First-principles data

r2SCAN gives perovskite NdGaO3 a D_calc of 7.52 g/cm³ and a signed distance to the hull of all other phases (positive above) of -1 meV/atom. Experimentally, NdGaO3 (Pnma) has a density of 7.561 g/cm³ (perovskite, from unit-cell volume). r2SCAN predicts that Ba4CuGaSi2 (Cm) has a D_calc of 4.72 g/cm³, a signed distance to the hull of all other phases (positive above) of 58 meV/atom, a cohesive energy E_c of 3.40 eV/atom and a density of states at the Fermi level of 0.47 per eV per atom. PBEsol predicts that Zr2Bi (I4/mmm) has a D_calc of 9.38 g/cm³ and a density of states at the Fermi level of 0.85 per eV per atom. r2SCAN predicts that Zr2Pt2GaAs (I-42d) has a D_calc of 10.08 g/cm³, a signed distance to the hull of all other phases (positive above) of 36 meV/atom and a cohesive energy E_c of 5.88 eV/atom. PBE predicts that AcIr (Pm-3m) has a D_calc of 13.59 g/cm³, a signed distance to the hull of all other phases (positive above) of 173 meV/atom, a cohesive energy E_c of 5.91 eV/atom and a density of states at the Fermi level of 0.50 per eV per atom. r2SCAN gives SnICl (P6_3mc) a D_calc of 4.23 g/cm³, a signed distance to the hull of all other phases (positive above) of 50 meV/atom and a cohesive energy E_c of 2.73 eV/atom. r²SCAN+rVV10 gives LiGaGeO4 (P4_122) a D_calc of 5.36 g/cm³, a signed distance to the hull of all other phases (positive above) of 5 meV/atom and a cohesive energy E_c of 4.99 eV/atom. r²SCAN+rVV10 predicts that ZrNH (F-43m) (ISPIN = 1) has a D_calc of 5.65 g/cm³ and a cohesive energy E_c of 5.71 eV/atom. r2SCAN gives PoO2 (Fm-3m) a D_calc of 9.87 g/cm³, a signed distance to the hull of all other phases (positive above) of 73 meV/atom and a cohesive energy E_c of 3.63 eV/atom. Experimentally, PoO2 (Fm-3m) has a density of 8.9 g/cm³. r²SCAN+rVV10 gives PbSb2O6 (P-31m) a D_calc of 6.95 g/cm³, a signed distance to the hull of all other phases (positive above) of -64 meV/atom and a cohesive energy E_c of 4.47 eV/atom. r²SCAN+rVV10 predicts that HfBe (Pm-3m) has a D_calc of 10.39 g/cm³, a cohesive energy E_c of 5.40 eV/atom and a density of states at the Fermi level of 0.234 per eV per atom. r²SCAN+rVV10 gives CsRbH2 (Fm-3m) a D_calc of 3.73 g/cm³, a signed distance to the hull of all other phases (positive above) of 22 meV/atom and a cohesive energy E_c of 1.83 eV/atom. r²SCAN+rVV10 predicts that TaOF3 (Cmcm) has a D_calc of 6.60 g/cm³, a signed distance to the hull of all other phases (positive above) of -46 meV/atom and a cohesive energy E_c of 6.21 eV/atom. r²SCAN+rVV10 gives CuGaSiTe4 (I-4) a D_calc of 5.52 g/cm³, a signed distance to the hull of all other phases (positive above) of 3 meV/atom and a cohesive energy E_c of 3.36 eV/atom. Experiment gives CuGaSiTe4 (tetragonal) a density of 5.32 g/cm³ (experimental density). r²SCAN+rVV10 gives Ba2Ru2HgAs2 (P2_1/m) a D_calc of 7.52 g/cm³, a signed distance to the hull of all other phases (positive above) of 78 meV/atom, a cohesive energy E_c of 4.26 eV/atom and a density of states at the Fermi level of 0.53 per eV per atom. r²SCAN+U predicts that alpha-NaMnO2 has a D_calc of 4.23 g/cm³ and a signed distance to the hull of all other phases (positive above) of -70 meV/atom. In the lab, NaMnO2 (β, Pmmn) shows a density of 4.2 g/cm³.